r2SCAN+rVV10 gives the (10-14) surface of SrCeN2 (R-3m) an ionization energy of 3.13 eV.

DD-r2SCANH with spin-orbit coupling gives CuC3N3H4Cl (P-1) an excess of the least direct gap over the band gap by DD-r2SCANH of 0.06 eV.

r2SCAN meta-GGA gives a (101̄2)-oriented Mn₃Ti₂Si surface (P6₃/mmc) a surface energy of 2.27 J/m2.

r2SCANh predicts that silver(I) phosphate (Ag₃PO₄) (P4̄3n) has a theoretical band gap of 1.47 eV.

r2SCAN meta-GGA gives GaNb₄C₃ (P6₃/mmc) an elongation of the equilibrium shape of 1.1, a flatness of the equilibrium shape of 1, a share of the equilibrium shape on its main form of face of 36.7 %, a mean surface energy of the equilibrium shape of 2.37 J/m², a formation energy of a 5 nm particle of -0.416 eV per atom and a sphericity of the equilibrium shape of 0.94.

r2SCAN meta-GGA gives a (001)-oriented SnFe₅ surface (C2/m) a surface energy of 1.85 J/m2.

r2SCAN+rVV10 predicts that Ti₃Hf₂Ge₄ (P2₁/c) has an elongation of the equilibrium shape of 1, a flatness of the equilibrium shape of 1.055, a share of the equilibrium shape on its main form of face of 18 %, a mean surface energy of the equilibrium shape of 2.14 J/m², a formation energy of a 5 nm particle of -0.568 eV per atom and a sphericity of the equilibrium shape of 0.96.

HSEsol gives AgCaO₂ (C2/m) a net moment of 0.00 μB/atom.

r2SCAN meta-GGA predicts that LiLa2SbO6 (P21/c) has a density of 6.48 g/cm³, an energy above competing phases of -11 meV/atom and a cohesive energy of 5.77 eV/atom.

r2SCAN, against HSE06's band edges gives Ni at an interstitial site in Ga₇ScN₈ (Cm) a defect's donor level, below the conduction-band bottom of 0.97 eV and a defect's deepest level, from the nearer band edge of 1.58 eV.

r2SCAN meta-GGA gives Ni₅Ce₂C₃ (P4/mbm) an energy of formation of -0.31 eV/atom.

r2SCAN+rVV10 predicts that AuLa₄O₄I₃ (Amm2) has a volume of 24.3 Å³/atom.

r2SCAN meta-GGA predicts that Pd₂₄Co₇Re (Pm3̄m) has a theoretical band gap of 0.00 eV.

r2SCAN meta-GGA gives GaZr4N3 (P63/mmc) a surface energy of the lowest termination of the easiest face at the N-rich limit of 1.74 J/m² and a work function of the lowest termination of the easiest face at the N-rich limit of 3.02 eV.

r2SCAN meta-GGA predicts that a (213̄0)-oriented ZnNa₆O₄ surface (P6₃mc) has a surface energy of 0.60 J/m2.

r2SCAN+rVV10 predicts that a (111)-oriented Sn₂Li₂S₃ surface (C2/m) has a surface energy of 0.34 J/m2.